DFT results

MgCd4O5, (001) film, about 9 Å thick, with Zn for the outermost Cd by DFT (LDA) → calculated smallest valence-to-conduction band gap at the same k-point 0.688 eV
ZrI2Cl (Amm2) by PET-OMat-S+D3(BJ) (machine-learned potential) → bulk modulus B 13 GPa
Pd3As (P1), Pb substitutional on As, 1 of 8 replaced by DFT-PBEsol → substitutional energy 1.18 eV
V5Mo7 (C2/m) by DFT-PBEsol → ΔEf -0.12 eV per atom
RuOs2P12 (P-1) by WC (remark: doubtful: it includes the strain energy of another functional's geometry) → alloy formation enthalpy from the P-1 parent compounds OsP4 and RuP4 1.124 meV atom⁻¹
Hf4Ti2Al3C3 (C2/c), neutral Al antisite on the Ti site, supercell size: 24 atoms, reference: pure elements by hybrid DFT (HSE06) (remark: doubtful: it includes the strain energy of another functional's geometry) → E_form 2.34 eV
antiperovskite La3InO (Pm-3m) by AM05 → density of states within about 0.4 eV of the Fermi energy 0.720 states/eV per atom
Ni3In7 (Im-3m), Mg substitutional on In (4-fold site), 1 of 28 replaced by vdW-DF2 → density of states within about 0.4 eV of the Fermi energy 0.327 states/eV per atom
ordered Cs1.5K0.5S (P-4m2), Rb substitutional on Cs (site 2 of 3), 1 of 12 replaced by hybrid DFT (HSE06) → calculated widest band gap in the vicinity of the Fermi level 2.809 eV, calculated gap between the highest occupied and lowest unoccupied levels 2.809 eV
In3Al2P3Sb2 (Cm), (010) surface, 8.4 Å film by HSEsol → IP 5.59 eV
As4Se3 (R-3m) by optPBE-vdW → calculated gap between the highest occupied and lowest unoccupied levels 0.000 eV
Cu2Sb2Se5 (C2/m), 2D slab, 1-layer slab by PET-OMat-S (machine-learned potential) (remark: doubtful: it includes the strain energy of another functional's geometry) → ΔEf -0.12 eV per atom
LuScC3N6 (R3) by r²SCAN+rVV10 (remark: doubtful: it includes the strain energy of another functional's geometry) → ΔEf -0.91 eV per atom
W3SiO8 (C222) by hybrid DFT (HSE06) → calculated band gap 0.00 eV
ScHf2Mn9 (C2/m), neutral Mn-on-Hf antisite, 36-atom cell by DFT (r2SCAN) → average outward displacement of the defect's nearest neighbors -0.017 Å, largest host-atom relaxation distance 0.063 Å
Ca2Ag3Ga4Al (P-4m2), neutral O in an interstitial position, supercell size: 30 atoms, reference: pure elements by SevenNet-0 (machine-learned potential) → E_form -2.99 eV